First-principles data

amorphous In-Ga oxide (In:Ga = 3:1), O atom (bonded to 2 In and 1 Ga; to 3 In and 1 Ga without the defect; 2.48 Å from the defect) at an O vacancy (charge +2; the missing O was bonded to 3 In and 1 Ga; nearest metals In at 2.4 Å, In at 2.4 Å, In at 2.7 Å, Ga at 3.0 Å and Ga at 3.5 Å) / r2SCAN (remark: not checked against measurements; a learned potential made the glass; includes a lasting rearrangement of the glass; without the cell's charged background, about 0.2 eV higher per unit of positive charge; with the core hole its sign may differ) / initial-state chemical shift of the O 1s binding energy from its mean in the defect-free film -0.01 eV / initial-state oxygen 1s core-electron binding energy minus that of the same atom without the defect -0.30 eV
gas-phase dissociative electron attachment e⁻ + PH2Et → PH2⁻ + C2H5 / PBE0-D3(BJ)//ωB97X-D3(BJ) (remark: not checked against measurements) / 0 K thermochemical limit for the reaction 1.70 eV
reactant complex for MoCl5 + SiF(OH)(OSiH3)2 → Mo(OSiF(OSiH3)2)Cl4 + HCl in the gas phase, doublet; second reactant: a molecular model of a silanol beside a fluoride; surface modeled: silica / PBE0-D3(BJ)//ωB97X-D3(BJ) (remark: not checked against measurements) / relative enthalpy at 298 K (vs. separated reactants) -63.3 kJ/mol
gaseous NiOI⁺, singlet, rearranged, cation of: iodooxonickel / ωB97X-D3(BJ) (remark: lacks the spin-orbit correction) / Hirshfeld charge of the nickel atom 0.67 e / Hirshfeld charge of the oxygen atom -0.20 e / Hirshfeld charge of the iodine atom 0.54 e
gaseous ZrCl3(NMe3), name: trichloro(trimethylamine)zirconium / ωB97M-V//ωB97X-D3(BJ) (remark: not checked against measurements; a ground state's spin is unsure) / adiabatic electron affinity (AEA) 0.63 eV
hydroxylated α-Al2O3(0001), with 15.3 bridging OH per nm², reaction O-Hf(NEtMe)3* + H2O → O-Hf(NEtMe)2(OH)* + HNEtMe (co-reactant's ligand exchange; following O-H* + Hf(NEtMe)4 → O-Hf(NEtMe)3* + HNEtMe; the grafted Hf is bonded to one O and two OH of the surface), 1.37 nm² cell / HSE06-D3(BJ)//r2SCAN+rVV10 (remark: r2SCAN+rVV10 missed its lab check on barriers) / Ea from the adsorbed state 0.89 eV / saddle-point energy relative to the separated reactants 0.28 eV / reverse activation barrier measured from the adsorbed final state 1.52 eV
amorphous InGaZnO4 of low density (4.75 g/cm³), O atom (bonded to 1 In and 2 Ga; 2.85 Å from the defect) at an O vacancy holding one H (charge +1; as H on metal; the missing O was bonded to 1 In, 2 Ga and 1 Zn; nearest metals Ga at 1.9 Å, Ga at 2.2 Å, In at 2.3 Å, Zn at 2.5 Å and Ga at 3.0 Å) / r2SCAN (remark: such values missed their lab check; a learned potential made the glass) / C_Q (e²qQ/h) of ¹⁷O 5.19 MHz / quadrupole asymmetry parameter η 0.33
wurtzite-type AlN with gallium substituted on 16.7% and lanthanum on 16.7% of the cation sites, fully relaxed, single Al32Ga8La8N48 SQS / r2SCAN+rVV10 / piezoelectrically stiffened longitudinal sound velocity along the c axis 8.31 km/s
surface reaction CF3CO_ads → CCF3_ads + O_ads on single-crystal Ir(111) / optB88-vdW//rev-vdW-DF2 (remark: the same calculation in rev-vdW-DF2 missed its lab check) / Ea from the adsorbed reactant 1.46 eV
gaseous SnCl, name: tin monochloride / ωB97X-D3(BJ) / ZPE correction 0.022 eV / ωe 362 1/cm
silylation channel of the gas-phase SiH(CH3)3 + Si2H6 reaction leading to CH3SiH(CH3)SiH3 + SiH3CH3 / ωB97M-V//ωB97X-D3(BJ) / Eckart tunnelling correction κ for the highest-energy TS at 100 °C 1.1 / Eckart tunnelling correction κ for the highest-energy TS at 200 °C 1.1 / Eckart tunnelling correction κ for the highest-energy TS at 300 °C 1 / Eckart tunnelling correction κ for the highest-energy TS at 400 °C 1
Mo(110) with one threefold-site O atom per two top-layer Mo atoms (2×1 periodicity), Mo atom (bonded to 6 C) of intact adsorbed Mo(CO)6, at a coverage of 0.89/nm² / PBEsol ΔSCF on r2SCAN+rVV10 geometries (remark: its lab check passed, but had no case like this; at best metastable, as a reacted form is lower; less sure for a transition metal in a compound) / EB(Mo 3d5/2) (EF = 0, calibrated to one experimental line) 227.88 eV / molybdenum 3d5/2 core-electron binding energy shift (ΔCEBE) from the same level in the substrate -0.01 eV
H-covered pseudomorphic Si0.5Ge0.5(001)-2×1 with the in-plane lattice of Si, film strain −2.0%, reaction H* + H* → H2(g) (recombinative desorption) at the two atoms of one dimer (Si-H and Ge-H), A = 2.36 nm² per surface cell / HSE06-D3(BJ)//r2SCAN+rVV10 with a ωB97M-V cluster correction (remark: r2SCAN+rVV10 missed its lab check on barriers; a higher saddle may lie on the way; one random arrangement of the alloy; other bonds change too; the surface rearranged as it relaxed) / reaction barrier 2.44 eV / reverse activation barrier measured from the adsorbed final state 0.67 eV
CaNi2Si2 (space group I4/mmm, tetragonal) / PBEsol + Boltzmann transport (remark: the same calculation in r2SCAN missed its lab check) / phonon-limited electrical resistivity along a at 673 K 31.4 μΩ-cm / ρc(673 K), phonon-limited 28.5 μΩ-cm / phonon-limited electrical resistivity at 673 K, averaged over directions 30.3 μΩ-cm
pristine Ru(0001), reaction C5H7O2* + H2 → Hacac + H* at a full inhibitor layer of acetylacetone (enol) (bound by Hacac → C5H7O2* + ½ H2; 2.5 per nm²), A = 1.57 nm² per cell / optB88-vdW//r2SCAN+rVV10 (remark: r2SCAN+rVV10 missed its lab check on layers' densities and losses) / ETS − E(separated reactants) 0.12 eV / greatest barrier out of a local minimum on the reaction path 0.57 eV / reaction energy with the products still adsorbed, referenced to the separated reactants 0.01 eV / reaction energy including product desorption, relative to the separated reactants 1.42 eV / reaction energy from the separated reactants to the separated products, with the surface annealed 1.13 eV / desorption energy of the gaseous by-product 1.41 eV
defect complex of an oxygen vacancy and an added chlorine atom near the a-Al2O3/a-InGaZnO4 heterointerface, in the amorphous InGaZnO4, 0.2 Å away from interface 1 / HISS (remark: one site in one model; a lower structure may be missing; not checked against measurements) / passivation energy with respect to molecular Cl2 for EF at midgap of amorphous InGaZnO4 (exothermic < 0) -0.27 eV / passivation reaction energy with HCl as source and 1/2 H2 as by-product, EF at mid-gap of amorphous InGaZnO4 (negative if exothermic) 0.75 eV
gas-phase dissociation MoO2(Me-amd)2 → MoO2(Me-amd) + Me-amd, Me-amd: N,N'-dimethylacetamidinato / B2GP-PLYP-D3(BJ)//ωB97X-D3(BJ) (remark: not checked against measurements) / BDE(0 K) 3.25 eV
aqueous [Fe(OH)(H2O)5]²⁺, octahedral, sextet / B3LYP-D4/C-PCM with no outer waters / r(Fe-OH) 1.824 angstrom / shortest iron–water bond length 2.088 angstrom / greatest iron–oxygen bond length to an aqua ligand 2.149 angstrom
Cu (space group Fm-3m, cubic), freestanding 0.72 nm (100) film, thickness: 4 atomic layers, top-side adsorbate: ordered N at 7.8 atoms/nm², temperature: 300 K, transport direction: [011] / RPBE on rescaled r2SCAN geometries (remark: not checked against measurements) / ballistic conductance divided by width (Gb/W) 4.62 G₀/nm / Sharvin conductance per unit area 0.487 ×10¹⁵ S/m² / per-area ballistic conductance ratio (G/A)/(G/A)_bulk 0.436 / bulk-normalized conductivity (CRTA, same τ as bulk) 0.327 / ballistic conductance normalised by that of the bare film for the same transport direction 0.432
amorphous SiO2 with 4.1 OH per nm², (cyclopentadienyl)tris(dimethylamido)hafnium adsorbed on a full inhibitor layer of 1,2,4-triazole (bound by triazole + OH* → C2H2N3* + H2O; 3.4 per nm²), less one molecule per cell,, 1.45 nm² cell / transition-state theory on r2SCAN+rVV10 (remark: not checked against measurements; one patch of a glass that a learned potential made; the slab has a lower form; with estimated vibrations) / activation energy for molecular desorption from the Arrhenius equation at 250 °C 0.82 eV / log10(ν_des / s⁻¹) for desorption of the intact molecule at 250 °C 19.1 / log10 k_des (k_des in s⁻¹) for desorption of the intact molecule at 150 °C 9.4 / log10 k_des (k_des in s⁻¹) for desorption of the intact molecule at 250 °C 11.3 / log10 k_des (k_des in s⁻¹) for desorption of the intact molecule at 350 °C 12.5
elementary step CHOH* → CH* + OH* on RhAl(110) with mixed Al/Rh termination / optB88-vdW//rev-vdW-DF2 (remark: the same calculation in rev-vdW-DF2 missed its lab check) / Ea from the adsorbed reactant 0.27 eV
bare Co(0001) surface, O atom (bonded to Mo, and to Co of the surface) of intact adsorbed MoO2Cl2, at a coverage of 1.19/nm² / RPBE ΔSCF on r2SCAN+rVV10 geometries (remark: its lab check passed, but had no case like this; partly dissociated, with a bond stretched by over 18%; at best metastable, as a reacted form is lower) / EB(O 1s) (EF = 0, calibrated to one experimental line) 530.07 eV
formation of RuF4* and SiFI3* from RuF5* and SiI3* on the Ru/Si-terminated (110) facet of CsCl-structured RuSi / harmonic transition-state theory on optB88-vdW//rev-vdW-DF2 (remark: the same calculation in rev-vdW-DF2 missed its lab check on barriers; only an estimate, as no saddle converged; further bonds break past the saddle) / log10 k_fwd (s⁻¹ per site, unit coverages) at 200 °C 1.9 / log10 k_fwd (s⁻¹ per site, unit coverages) at 300 °C 3.4 / log10 k_fwd (s⁻¹ per site, unit coverages) at 400 °C 4.4 / log10 of the backward rate constant in site⁻¹ s⁻¹ at 300 °C and unit coverages 8.1
polar orthorhombic (Pca21) HfO2 with Cr on 6.25% of the cation sites and compensating vacancies on 1.56% of the O sites, stress-free, one quasi-random Hf30Cr2O63 cell, single domain, axis 1 the long one and 3 along the polarization as counted from fluorite / r2SCAN+rVV10 (remark: not checked against measurements) / piezoelectric stress coefficient e33 -1.46 C m⁻² / piezoelectric stress coefficient e31 -1.34 C m⁻² / piezoelectric stress coefficient e32 -1.24 C m⁻² / piezoelectric stress coefficient e15 -0.24 C m⁻² / piezoelectric stress coefficient e24 0.53 C m⁻²
a-In-Zn-O (cation ratio In:Zn = 1:2), Zn atom (bonded to 4 O; 2.49 Å from the defect) at an O vacancy holding two H (charge 0; as two H on metals; the missing O was bonded to 2 In and 2 Zn; nearest metals Zn at 1.9 Å, In at 2.1 Å, In at 2.2 Å, Zn at 3.0 Å and Zn at 3.3 Å) / r2SCAN (remark: such values missed their lab check; a learned potential made the glass) / zinc-67 quadrupolar coupling C_Q -22.1 MHz / quadrupole asymmetry parameter η 0.81
regular C-C bond with added O near the interface of SiO2 on the polar faces of 4H-SiC (model 4), d = 1.1 Å into 4H-SiC, interface 1: SiO2/Si-face 4H-SiC(0001) / HSE06 (remark: one site in one model; the defect moves or rebonds away from this site) / net magnetic moment (spin only) in charge state 0 0.00 μB / length of the shortest bond formed by the O atom, with H, charge state 0 0.963 angstrom / IAO partial charge on O (charge state 0) -0.55 e
the aqueous conversion of [Ga(C7H5O2)(H2O)5]²⁺ (octahedral, singlet, ligand bound by 1 carboxyl O) to [Ga(C7H5O2)(H2O)4]²⁺ (octahedral, singlet, ligand bound by 2 carboxyl O), balanced by liquid water; ligand, in any protonation state: benzoate / r2SCAN-D4/SMD//B3LYP-D4 with no outer waters (remark: not checked against measurements) / ΔG°(25 °C) 19.8 kJ/mol
gas-phase ion-pair formation e⁻ + NiCp(allyl) → NiCp⁺ + allyl⁻ + e⁻ / B2GP-PLYP-D3(BJ)//ωB97X-D3(BJ) (remark: not checked against measurements) / 0 K thermochemical limit for the reaction 10.29 eV
gaseous Si2H5(NiPr2), name: (diisopropylamino)disilane / binary-encounter-Bethe (BEB) theory on Hartree-Fock orbitals with an ωB97M-V threshold / maximum total electron-impact ionization cross section 25.8 Å²
an isolated pair of neutral S and Sb atoms, lowest electronic state found, classical scattering by the repulsive part of the potential, by centre-of-mass energy / scalar-relativistic MP2 (remark: not checked against measurements) / transport cross section at 100 eV 4.32 Å² / transport cross section at 300 eV 2.56 Å² / transport cross section at 1000 eV 1.33 Å²
silver replacing nickel at a Σ5 (310)[001] symmetrical tilt boundary in CsCl-structured NiAl, solute concentration per unit boundary area: 1.29 nm⁻² / LAK + Landauer transport (remark: the same calculation in r2SCAN missed its lab check on pure metals' clean boundaries; may not be converged) / impurity-induced excess boundary resistance (resistance × area) 0.048 fΩ m² / RA product 0.642 fΩ m² / average reflection probability R 39.1 % / ballistic Landauer conductance per unit area 0.6081 ×10¹⁵ S/m²
the gas-phase dissociative ionization e⁻ + SnMe3I → SnMe2I⁺ + CH3 + 2 e⁻ / PBE0-D3(BJ)//ωB97X-D3(BJ) (remark: not checked against measurements) / 0 K thermochemical limit for the reaction 9.58 eV